DFT results

Al self-diffusion along the coincidence interface of Al(111) with Al2-terminated α-Al2O3(0001), matched at 3:1 surface cells, rotated by 30°, Al2O3 strained by 2.8% and 2.8% by DFT (PBEsol) (remark: the same calculation in r2SCAN missed its lab check; an idealized interface; the interface's composition is only metastable; a lower structure of the clean boundary exists) -> formation energy of the Al vacancy 0.80 eV, formation energy of the Al self-interstitial 1.90 eV
Al self-diffusion along the Σ13 (510)[001] symmetric tilt grain boundary in fcc Al by DFT (r2SCAN) (remark: this method missed its lab check) -> formation energy of the Al vacancy 0.27 eV, formation energy of the Al self-interstitial 0.18 eV